crystal; case; method; remark; P_ion (formal charges) [μC/cm²]
a (110) superlattice of perovskite SrTiO3 and BaZrO3; 2 and 2 cation planes in turn, stress-free, space group P2, pseudocubic axes a ≤ b; r2SCAN+rVV10; "not checked against measurements; the cell is polar, so this may be a frozen ferroelectric's response; its symmetry isn't settled; omits the quantum motion that keeps real SrTiO3 non-polar"; 18.1
Ba-alloyed SrTiO3 perovskite with 3 Ba on the Sr sublattice per 4 formula units; lowest arrangement found, (001) film at -2% biaxial strain, space group P4mm, pseudocubic axes a ≤ b; r2SCAN+rVV10; "not checked against measurements; for one orientation of the dopants; the cell is polar, so this may be a frozen ferroelectric's response; omits the quantum motion that keeps real SrTiO3 non-polar; includes local shifts around the defects"; 25.1
Ge-alloyed SrTiO3 perovskite with 1 Ge on the Ti sublattice per 8 formula units; stress-free, space group R3, pseudocubic axes a ≤ b ≤ c; PBEsol; "not checked against measurements; functionals disagree on whether it's polar; the cell is polar, so this may be a frozen ferroelectric's response; its symmetry isn't settled; omits the quantum motion that keeps real SrTiO3 non-polar; includes local shifts around the defects"; 2.7
superlattice built from repeated rutile TiO2/GeO2 (001) bilayers; 3/1 periodicity in cation planes, stress-free lattice of Amm2 symmetry, a ≤ b taken along the ideal rutile axes; LDA; "not checked against measurements; the cell is polar, so this may be a frozen ferroelectric's response; undoped rutile TiO2 comes out much too soft"; 14.2
rutile TiO2; (110) film at +3% biaxial strain, space group Ima2, the ideal rutile cell's axes a ≤ b; r2SCAN+rVV10; "not checked against measurements; the cell is polar, so this may be a frozen ferroelectric's response; undoped rutile TiO2 comes out much too soft"; 8.9
superlattice built from repeated rutile TiO2/ZrO2 (100) bilayers; period of 5 + 1 cation planes, relaxed to zero stress, P2, referred to the parent rutile axes; PBEsol; "not checked against measurements; the rutile cell can't hold a distortion that may lower it; functionals disagree on how polar it is; the cell is polar, so this may be a frozen ferroelectric's response; undoped rutile TiO2 comes out much too soft"; 19.8
perovskite (SrTiO3)_8 containing 1 Ti-site Mg and 2 Sr-site La; lowest-energy config. found, stress = 0, SG P1, pseudocubic a ≤ b ≤ c; LDA; "not checked against measurements; functionals disagree on how polar it is; the cell is polar, so this may be a frozen ferroelectric's response; omits the quantum motion that keeps real SrTiO3 non-polar; includes local shifts around the defects"; 5.4
rutile TiO2 with 1 Al for Ti and 1 P for Ti in 8 formula units; lowest arrangement found, stress-free, space group P1, the ideal rutile cell's axes a ≤ b; PBEsol; "not checked against measurements; the cell is polar, so this may be a frozen ferroelectric's response; undoped rutile TiO2 comes out much too soft; includes local shifts around the defects"; 28.1
perovskite polymorph of SrTiO3; (110) film at +3% biaxial strain, space group Cc, pseudocubic axes a ≤ b; PBEsol; "not checked against measurements; the cell is polar, so this may be a frozen ferroelectric's response; omits the quantum motion that keeps real SrTiO3 non-polar"; 29.0
perovskite (CaTiO3)_8 containing 2 Ca-site Y and 2 Ti-site Al; P1, one SQS, σij = 0, pseudocubic frame with a ≤ b ≤ c; r2SCAN+rVV10; "not checked against measurements; the perovskite cell's tilts and polarity may come from its cation order; the cell is polar, so this may be a frozen ferroelectric's response; includes local shifts around the defects"; 8.7
SrTiO3 perovskite with 2 H_i and 1 V_Sr per 4 f.u.; most favorable arrangement found, cell and ions relaxed, space group Cm (No. 8), referred to pseudo-cubic axes a ≤ b ≤ c; LDA; "not checked against measurements; the cell is polar, so this may be a frozen ferroelectric's response; omits the quantum motion that keeps real SrTiO3 non-polar; includes local shifts around the defects"; 19.1
a (001) superlattice of perovskite SrTiO3 and BaTiO3; 1 and 3 cation planes in turn, stress-free, space group Cm, pseudocubic axes a ≤ b; LDA; "not checked against measurements; the cell is polar, so this may be a frozen ferroelectric's response; omits the quantum motion that keeps real SrTiO3 non-polar"; 15.6
perovskite SrTiO3; (111) film clamped to the lattice of SrRuO3, space group Cc, pseudocubic axes a ≤ b ≤ c; r2SCAN+rVV10; "not checked against measurements; functionals disagree on whether it's polar; the cell is polar, so this may be a frozen ferroelectric's response; omits the quantum motion that keeps real SrTiO3 non-polar"; 10.1
anatase TiO2 with 2 V for Ti and 2 N for O in 8 formula units; lowest arrangement found, stress-free, space group P21, the ideal anatase cell's axes a ≤ b; r2SCAN+rVV10; "not checked against measurements; the cell is polar, so this may be a frozen ferroelectric's response; includes local shifts around the defects"; 11.0
rutile TiO2 with 1 Ti replaced by Gd and 1 interstitial hydrogen in a supercell of 8 formula units; energetically most favorable arrangement found, stress-free (P1), referred to the ideal rutile cell with a ≤ b; PBEsol; "not checked against measurements; the cell is polar, so this may be a frozen ferroelectric's response; undoped rutile TiO2 comes out much too soft; includes local shifts around the defects"; 19.3
Ba-alloyed SrTiO3 perovskite with 7 Ba on the Sr sublattice per 8 formula units; one quasi-random atomic arrangement, vanishing stress tensor, symmetry R3m, pseudo-cubic axes a, b, c from shortest to longest; PBEsol; "not checked against measurements; the cell is polar, so this may be a frozen ferroelectric's response; omits the quantum motion that keeps real SrTiO3 non-polar; includes local shifts around the defects"; 21.9
rutile TiO2 with 2 Al for Ti and 1 O vacancy in 16 formula units; lowest arrangement found, (100) film at 0% biaxial strain, space group Fmm2, the ideal rutile cell's axes; r2SCAN+rVV10; "not checked against measurements; functionals give different space groups; the cell is polar, so this may be a frozen ferroelectric's response; undoped rutile TiO2 comes out much too soft; includes local shifts around the defects"; 7.6
perovskite CaTiO3 with 1 Ti for Ca and 1 Ca vacancy in 8 formula units; lowest arrangement found, stress-free, space group Pmm2, pseudocubic axes a ≤ b ≤ c; r2SCAN+rVV10; "not checked against measurements; the cell is polar, so this may be a frozen ferroelectric's response; includes local shifts around the defects"; 40.7
superlattice of alternating (111) layers of perovskite SrTiO3 and BaTiO3; 2 and 2 cation planes in turn, stress-free, space group Cm, pseudocubic axes a ≤ b ≤ c; LDA; "not checked against measurements; the cell is polar, so this may be a frozen ferroelectric's response; omits the quantum motion that keeps real SrTiO3 non-polar"; 13.1
perovskite CaTiO3; (001) film at -1% biaxial strain, space group Pm, pseudocubic axes a ≤ b; PBEsol; "not checked against measurements; functionals disagree on whether it's polar; the cell is polar, so this may be a frozen ferroelectric's response"; 9.4
anatase polymorph of TiO2 with substitution of 1 Ti by Al and 1 O by Cl in every 8 formula units; most favorable arrangement found, P1 symmetry, no external stress, a ≤ b in the ideal anatase frame; LDA; "not checked against measurements; the cell is polar, so this may be a frozen ferroelectric's response; includes local shifts around the defects"; 7.4
Sr4Ti3O10:La,Al (RP structure, 2 La_Sr and 2 Al_Ti per 2 f.u.); lowest arrangement found, stress-free, space group P1, the ideal Ruddlesden-Popper cell's axes a ≤ b; PBEsol; "not checked against measurements; functionals disagree on whether it's polar; the cell is polar, so this may be a frozen ferroelectric's response; includes local shifts around the defects"; 1.4
a (100) superlattice of rutile TiO2 and SnO2; 2 and 1 cation planes in turn, stress-free, space group Pnn2, the ideal rutile cell's axes; r2SCAN+rVV10; "not checked against measurements; the rutile cell can't hold a distortion that may lower it; functionals disagree on how polar it is; the cell is polar, so this may be a frozen ferroelectric's response; undoped rutile TiO2 comes out much too soft"; 10.5
perovskite-type CaTiO3 with 2 N and 1 vacancy, both on the O sublattice, per 8 formula units; lowest-energy config. found, stress = 0, SG P1, pseudocubic a ≤ b ≤ c; PBEsol; "not checked against measurements; the cell is polar, so this may be a frozen ferroelectric's response; includes local shifts around the defects"; 7.9
Zr-alloyed SrTiO3 perovskite with 4 Zr on the Ti sublattice per 8 formula units; a single unstressed quasirandom cell of Cc symmetry, pseudocubic lattice parameters a ≤ b ≤ c; LDA; "not checked against measurements; the cell is polar, so this may be a frozen ferroelectric's response; omits the quantum motion that keeps real SrTiO3 non-polar; includes local shifts around the defects"; 12.8
a (100) superlattice of rutile TiO2 and ZrO2; 2 and 1 cation planes in turn, stress-free, space group Pnn2, the ideal rutile cell's axes; PBEsol; "not checked against measurements; the rutile cell can't hold a distortion that may lower it; the cell is polar, so this may be a frozen ferroelectric's response; undoped rutile TiO2 comes out much too soft"; 24.7
Al/Mo co-substituted rutile TiO2 (2 Al and 1 Mo per 8 f.u., each replacing one Ti); energetically preferred among the configurations studied, free of stress, space group No. 44 (Imm2), a ≤ b (ideal rutile host axes); LDA; "not checked against measurements; the cell is polar, so this may be a frozen ferroelectric's response; undoped rutile TiO2 comes out much too soft; includes local shifts around the defects"; 6.9
rutile-type TiO2 with 1 substitutional Sr on the Ti sublattice and 1 vacancy on the O sublattice per 8-formula-unit cell; lowest in energy of the arrangements tried, relaxed to σij = 0, Cm space group, indexed on the ideal rutile cell with a ≤ b; LDA; "not checked against measurements; the cell is polar, so this may be a frozen ferroelectric's response; its symmetry isn't settled; undoped rutile TiO2 comes out much too soft; includes local shifts around the defects"; 3.5
anatase TiO2 co-doped with 1 La and 1 Ta on Ti sites per 8 formula units; most favorable arrangement found, P1 symmetry, no external stress, a ≤ b in the ideal anatase frame; PBEsol; "not checked against measurements; the cell is polar, so this may be a frozen ferroelectric's response; includes local shifts around the defects"; 6.0
perovskite SrTiO3; (110) film clamped to the lattice of SrMoO3, space group P1, pseudocubic axes a ≤ b; r2SCAN+rVV10; "not checked against measurements; the cell is polar, so this may be a frozen ferroelectric's response; its symmetry isn't settled; omits the quantum motion that keeps real SrTiO3 non-polar"; 18.9
perovskite SrTiO3 with 1 Mg for Ti and 2 Ta for Ti in 8 formula units; lowest arrangement found, stress-free, space group P1, pseudocubic axes a ≤ b ≤ c; PBEsol; "not checked against measurements; the cell is polar, so this may be a frozen ferroelectric's response; its symmetry isn't settled; omits the quantum motion that keeps real SrTiO3 non-polar; includes local shifts around the defects"; 6.6
anatase cell of 8 TiO2 units with 1 of its oxygen atoms replaced by sulfur; stress-free, space group Cm, the ideal anatase cell's axes a ≤ b; LDA; "not checked against measurements; functionals give different space groups; the cell is polar, so this may be a frozen ferroelectric's response; includes local shifts around the defects"; 14.2